Computed values

crystal, space group, functional, remark, result, observed
Hf-Ti-Ru-Al compound HfTi2Ru3Al6, Imm2, MGGAC, doubtful, harmonic mean of the directional hole effective masses 0.561 m₀, -
CdGeO3, R-3c, DFT (PBEsol), -, harmonic mean of the directional hole effective masses 1.909 m₀; Voigt–Reuss–Hill shear modulus 93.54 GPa; Hill-averaged Young's modulus 242.5 GPa; highest Γ-point phonon frequency of the simulation cell 721.0 cm^-1; ν (Hill average) 0.296; polycrystalline longitudinal sound velocity 6.591 km/s, "CdGeO3 (phase not stated): longitudinal speed of sound 4.78 km/s (polycrystal, complex structure, not garnet, bulk density 5.71 g/cm3)"
Cs3AgBr2, I4/mmm, MS0, -, harmonic mean of the directional hole effective masses 0.800 m₀, -
AuGeLiS2Se2Sr, P1, r2SCAN meta-GGA, -, harmonic mean of the directional hole effective masses 0.496 m₀; Voigt–Reuss–Hill shear modulus 15.03 GPa; Hill-averaged Young's modulus 39.30 GPa; highest Γ-point phonon frequency of the simulation cell 417.8 cm^-1; ν (Hill average) 0.307; polycrystalline longitudinal sound velocity 3.263 km/s, -
Al5As6In2P, R3m, r2SCAN meta-GGA, -, harmonic mean of the directional hole effective masses 0.296 m₀, -
CuCoS2 (copper cobalt sulfide), P21/m, r2SCAN meta-GGA, -, harmonic mean of the directional hole effective masses 1.052 m₀; highest Γ-point phonon frequency of the simulation cell 440.5 cm^-1, -
ScCu2GaO4 (scandium copper gallium oxide), P-3m1, DFT (PBEsol), doubtful, harmonic mean of the directional hole effective masses 1.372 m₀, -
AsBe2Na2P, C2/m, HSE06 hybrid DFT, -, harmonic mean of the directional hole effective masses 0.371 m₀; Voigt–Reuss–Hill shear modulus 38.73 GPa; Hill-averaged Young's modulus 92.67 GPa; highest Γ-point phonon frequency of the simulation cell 653.4 cm^-1; enthalpy of mixing ΔH_mix from the P63/mmc end members NaBeP and NaBeAs 2.955 meV/atom; ν (Hill average) 0.197, -
SrMg2H6 (strontium magnesium hydride), P-31m, DFT (PBEsol), doubtful, harmonic mean of the directional hole effective masses 0.854 m₀, -
NaICl6, R-3, vdW-DF-C09, doubtful, harmonic mean of the directional hole effective masses 2.293 m₀, -
Ga4GeO4, I-4, DFT (PBEsol), -, harmonic mean of the directional hole effective masses 2.147 m₀; Voigt–Reuss–Hill shear modulus 33.17 GPa; Hill-averaged Young's modulus 86.99 GPa; single-crystal elastic constant C11 99.21 GPa; single-crystal elastic constant C12 51.60 GPa, -
Cs2SbO3F, I4mm, PBEsol+D3, doubtful: the gap is so narrow that the bands may be inverted, harmonic mean of the directional hole effective masses 1.481 m₀, -
F6LiRbTe, P312, HISS, doubtful, harmonic mean of the directional hole effective masses 6.795 m₀, -
GeHf2Mg2O8, C2, r2SCAN meta-GGA, doubtful, harmonic mean of the directional hole effective masses 2.114 m₀, -
Al2B2Ga2P3Sb3, C2, r2SCAN meta-GGA, -, harmonic mean of the directional hole effective masses 0.234 m₀; highest Γ-point phonon frequency of the simulation cell 581.3 cm^-1; enthalpy of mixing ΔH_mix from the Imm2 end members GaAlBP3 and GaAlBSb3 53.09 meV/atom, -
Tl2SnPbBr6 (thallium tin lead bromide), R3, BLYP, -, harmonic mean of the directional hole effective masses 0.458 m₀, -
ZnCdHg2S4 (zinc cadmium mercury sulfide), I-4, TASK, -, harmonic mean of the directional hole effective masses 0.332 m₀, -
TlNaS (thallium sodium sulfide), P4/nmm, rSCAN, doubtful, harmonic mean of the directional hole effective masses 1.513 m₀, -
MgO8P2Sn, C2/m, DFT-LDA, doubtful, harmonic mean of the directional hole effective masses 1.957 m₀, -
Ba3Lu4O9 (barium lutetium oxide), R-3, r2SCAN meta-GGA, -, harmonic mean of the directional hole effective masses 1.484 m₀, -
Ca2YAuO6 (calcium yttrium gold oxide), Fm-3m, HSE06 hybrid DFT, doubtful, harmonic mean of the directional hole effective masses 2.245 m₀, -
Cd2MgSSeTe, Cm, DFT (PBEsol), doubtful, harmonic mean of the directional hole effective masses 0.283 m₀, -
Pb6STe5, P-3m1, DFT (PBEsol), -, harmonic mean of the directional hole effective masses 0.110 m₀; Voigt–Reuss–Hill shear modulus 27.50 GPa; Hill-averaged Young's modulus 69.00 GPa; single-crystal elastic constant C11 82.15 GPa; single-crystal elastic constant C12 22.66 GPa, -
Rb2CuBr3Cl, Amm2, r2SCAN meta-GGA, not the ground state; doubtful, harmonic mean of the directional hole effective masses 1.740 m₀, -